| crystal | method | remark | log10 of the forward rate constant in s⁻¹ (200 °C) | log10 of the forward rate constant in s⁻¹ (300 °C) | log10 of the forward rate constant in s⁻¹ (400 °C) | log10 of the backward rate constant in s⁻¹ (300 °C, per site at unit coverages) |
|---|---|---|---|---|---|---|
| elementary step AlH2(N(CH3)3)* → AlH(N(CH3)3)* + H* over the Ni(111) slab | harmonic transition-state theory on r²SCAN+rVV10//rev-vdW-DF2 | the same calculation in rev-vdW-DF2 missed its lab check on barriers | 12.9 | 13.0 | 13.1 | 11.9 |